First-principles data

Task: estimate the RPBE on rescaled r2SCAN geometries result for a neutral Si vacancy in NiSi in Pnma (removed Si referred to the pure element) (remark: not checked against measurements).
Answer: formation energy 1.55 eV

Task: estimate the r2SCAN+rVV10 on rescaled r2SCAN geometries result for a neutral Si vacancy in Ti5Si3 in P63/mcm (removed Si referred to the pure element) (remark: not checked against measurements).
Answer: formation energy 4.19 eV